Simulation summary

At the r2SCAN meta-GGA level, the (110) surface of Na4Pd2O in I4/mmm shows a specific surface energy of 0.47 J m-2. At the r2SCAN meta-GGA level, the (103) surface of Li2In3Sn3 in I-4m2 shows a specific surface energy of 0.52 J m-2. At the r2SCAN meta-GGA level, the (111) surface of Sc4Ir7Ge6 in Im-3m shows a specific surface energy of 1.84 J m-2. According to r2SCAN meta-GGA, the (112̄3) surface plane of ThZnF₆ in R3̄m, #166 (remark: perhaps lowered by a distortion) has a specific surface energy of 0.42 J m-2. At the r2SCAN meta-GGA level, the (001) surface plane of LuO₄N in I4̄, #82 shows a specific surface energy of 0.23 J m-2. At the r2SCAN meta-GGA level, the (001) surface plane of Ga₃Ba₃N₅ in C2/c, #15 shows a specific surface energy of 0.75 J m-2. According to r2SCAN+rVV10, the (111) surface plane of MoKOCl₅ in C2/m, #12 has a specific surface energy of 0.12 J m-2. At the r2SCAN meta-GGA level, the (120) surface plane of CuAg₂PTeSe₃ in Pmn2₁, #31 (remark: perhaps lowered by a distortion) shows a specific surface energy of 0.19 J m-2. At the r2SCAN+rVV10 level, the (001) surface plane of stannite-type SnZnAg₂S₄ (remark: may be polar) shows a specific surface energy of 1.29 J m-2. At the r2SCAN meta-GGA level, the (001) surface plane of Cu₁₀Hf₇ in Cmce, #64 shows a specific surface energy of 2.03 J m-2. At the r2SCAN+rVV10 level, the (001) surface plane of BiZnSb in P4₁2₁2, #92 shows a specific surface energy of 0.34 J m-2. At the r2SCAN+U level, the (012) surface plane of CuLu₃O₆ in P1̄, #2 shows a specific surface energy of 1.25 J m-2. At the r2SCAN meta-GGA level, the (010) surface plane of M-NbYO₄ shows a specific surface energy of 0.80 J m-2. At the r2SCAN meta-GGA level, the (101̄4) surface plane of Al₂Co₄O₉ in P3̄c1, #165 (spin-unpolarized) shows a specific surface energy of 2.53 J m-2. According to r2SCAN meta-GGA, the (001) surface of Fe2Co in I4/mmm has a specific surface energy of 2.85 J m-2. At the r2SCAN meta-GGA level, the (111) surface plane of B₂PN in I4̄2d, #122 (remark: may be polar) shows a specific surface energy of 1.81 J m-2. At the r2SCAN meta-GGA level, the (001) surface plane of GaTl₂Ge₂Si₂BO₁₂ in C2/c, #15 shows a specific surface energy of 0.68 J m-2. According to r2SCAN+rVV10, the (101̄7) surface plane of DyNaS₂ in R3̄m, #166 has a specific surface energy of 0.69 J m-2. According to r2SCAN+rVV10, the (122) surface plane of ClF₈B in Amm2, #38 (remark: perhaps lowered by a distortion) has a specific surface energy of 0.17 J m-2. According to r2SCAN meta-GGA, the (001) surface of Rb3ReO5 in P-1 has a specific surface energy of 0.22 J m-2. At the r2SCAN+rVV10 level, the (0001) surface of HfAs2S2 in R-3m shows a specific surface energy of 0.16 J m-2. According to r2SCAN meta-GGA, the (100) surface plane of Ge₂Sb₂S₇ in Fdd2, #43 has a specific surface energy of 0.18 J m-2. At the r2SCAN+rVV10 level, the (101̄) surface plane of SnAg₃Ge₃SiP₆ in Cm, #8 (remark: may be polar) shows a specific surface energy of 1.10 J m-2. At the r2SCAN meta-GGA level, the (100) surface plane of GaTi₇C₈ in Fm3̄m, #225 shows a specific surface energy of 1.54 J m-2. According to r2SCAN meta-GGA, the (001) surface plane of Al₅ZnNb₂ in P4/mmm, #123 has a specific surface energy of 2.06 J m-2. According to r2SCAN+rVV10, the (112) surface plane of ordered Hf₀.₅Ti₂.₅Te in P4̄m2, #115 has a specific surface energy of 1.38 J m-2. At the r2SCAN+rVV10 level, the (001) surface plane of Sc₆O₄Se₅ in C2/m, #12 shows a specific surface energy of 0.70 J m-2. According to r2SCAN meta-GGA, the (110) surface plane of Hf₄O₅N₂ in I4cm, #108 has a specific surface energy of 1.47 J m-2. At the r2SCAN meta-GGA level, the (101̄) surface plane of Ga₂OF₄ in P2₁/c, #14 shows a specific surface energy of 0.59 J m-2. At the r2SCAN meta-GGA level, the (311) surface plane of Al₃Ni₂Ge in Pn3̄m, #224 (spin-unpolarized) shows a specific surface energy of 1.66 J m-2. At the r2SCAN meta-GGA level, the (211) surface plane of Be₃Ru in Pmma, #51 (remark: may be polar) shows a specific surface energy of 2.86 J m-2. At the r2SCAN meta-GGA level, the (213) surface of Mg4Pt3H5 in I4mm shows a specific surface energy of 0.97 J m-2.